Calculated properties

* a single Mo adatom on Ru(0001) with Au in a quarter of its top layer: transition-state theory on r²SCAN+rVV10 (remark: not checked against measurements; the slab's magnetism may be an artefact; the added element's arrangement is assumed) per-path rate constant for hopping in the lowest-barrier direction at 25 °C 2.4e-18 s⁻¹, per-path rate constant for hopping in the lowest-barrier direction at 100 °C 3e-12 s⁻¹, per-path rate constant for hopping in the lowest-barrier direction at 250 °C 2.7e-05 s⁻¹, per-path rate constant for hopping in the lowest-barrier direction at 400 °C 0.19 s⁻¹
* Rh/Ru(2 ML)/Rh(111) with the overlayer pseudomorphic, single adatom: transition-state theory on PBEsol (remark: not checked against measurements; the added element's arrangement is assumed) per-path rate constant for hopping in the lowest-barrier direction at 25 °C 96000 s⁻¹, per-path rate constant for hopping in the lowest-barrier direction at 100 °C 3.1e+06 s⁻¹, per-path rate constant for hopping in the lowest-barrier direction at 250 °C 1.7e+08 s⁻¹, per-path rate constant for hopping in the lowest-barrier direction at 400 °C 1.5e+09 s⁻¹